Simulation summary

crystal & symmetry & system & method & remark & result \\
\hline
amorphous SiO2 with 4.1 OH per nm² & - & band of the O-H stretch of hydrogen-bonded OH bonded to Si (the lower in wavenumber of 2 such; one mode per cell) at the reacting site after the step (O)2Hf(NEtMe)2* + H2O → (O)2Hf(NEtMe)(OH)* + HNEtMe (earlier: Hf(NEtMe)4 binds at O-H and loses NEtMe as HNEtMe, then the grafted group loses NEtMe as HNEtMe to another O-H), 1.5 nm² cell & rev-vdW-DF2 & not checked against measurements; one small patch, and a learned potential made the glass; the product may have lower forms & infrared intensity (per cell, field normal to the surface) 0.1 km/mol \\
monoclinic HfO2 & P21/c & Sr on Hf's site next to a vacancy of O, on the O site with 3 Hf neighbours at a mean 2.08 Å, net spin 0 μB at charge +2 and 1 μB at charge +1, in a metastable form at charge +1 & DD-r²SCAN & one charge is never the lowest (negative U); such values missed their lab check & relaxation energy (charge +2, from the geometry of charge +1) 1.34 eV; Huang Rhys factor (charge +2, from the geometry of charge +1) 44; effective phonon energy (charge +2, along the +2/+1 configuration coordinate) 26 meV; relaxation energy (charge +1, from the geometry of charge +2) 1.36 eV; Huang Rhys factor (charge +1, from the geometry of charge +2) 41; effective phonon energy (charge +1, along the +2/+1 configuration coordinate) 28 meV \\